Si0.5Ge0.5(001)-2×1 with H surface coverage, in-plane lattice constant fixed to that of Si (ε = −2.0%), reaction SiH4(g) + H* → SiH3* + H2(g) (exchange with a surface group; the molecule's Si atom gives one of its own H atoms to the leaving group, and takes the surface's) at a surface Si atom, A = 2.36 nm² per surface cell | RPBE//r2SCAN+rVV10 (remark: not checked against measurements; one random arrangement of the alloy) | activation energy from the adsorbed state: 2.21 eV | transition-state energy relative to the separated reactants: 2.38 eV | reverse reaction barrier relative to the adsorbed product state: 2.31 eV | overall reaction barrier, maximum energy rise from any state to a subsequent state, including product desorption: 2.38 eV
Si(111) with one H on each top Si atom, etch step H(g) → H (on the site's own Si), with the surface's Si-Si (the named bond) parted, which frees SiH2(OH)2 (the first reaction of H• near the Si-Si back bond of (*Si)SiH(OH)2), surface area of 1.15 nm² per cell | RPBE//r2SCAN+rVV10 (remark: r2SCAN+rVV10 missed its lab check on barriers; another bond may react more easily; semilocal DFT tends to lower or remove radicals' barriers) | activation energy from the adsorbed state: 0.10 eV | transition-state energy relative to the separated reactants: 0.19 eV | overall barrier (largest rise from any state to a later one): 0.19 eV
amorphous SiO2 with 4.1 OH per nm², carrying the product of O-H* + MoOCl4 → O-MoOCl3* + HCl, reaction MoOCl3* + H2 → MoHOCl2* + HCl, A = 1.45 nm² per cell | ωB97M-V//r2SCAN+rVV10 (remark: not checked against measurements; one patch of a glass that a learned potential made; the slab has a lower form) | activation barrier from the adsorbed state: 1.21 eV | transition-state energy relative to the separated reactants: 1.19 eV | energy change of reaction from isolated reactants to adsorbed products: 0.36 eV | reaction energy between isolated reactants and isolated products: 0.74 eV | desorption energy E_des of the gas-phase product: 0.39 eV
4H-SiC(0001), with one H on each top Si atom, reaction Si-H* + BuSH → Si-SBu* + H2 (BuSH = butanethiol), 0.98 nm² cell | HSE06-D3(BJ)//r2SCAN+rVV10 (remark: r2SCAN+rVV10 missed its lab check on barriers; on the hexagonally stacked one of this polytype's two terraces) | activation barrier from the adsorbed state: 2.16 eV | transition-state energy relative to the separated reactants: 1.66 eV